Q: What does PBEsol give for Li (space group Im-3m) (uniaxial strain ε = -1.2% along [001])?
A: The (ρλ)_ab is 9.426 10⁻¹⁶ Ω m², the ρ × λ parallel to the c axis is 9.407 10⁻¹⁶ Ω m², the ΔE vs. the undeformed cell is -0.022 meV per atom and the axial stress under uniaxial loading (tensile positive) is 0.044 GPa.

Q: What does r2SCAN give for RbTl2NbSe4 (space group I-42m)?
A: The calculated minimum direct band gap is 2.283 eV.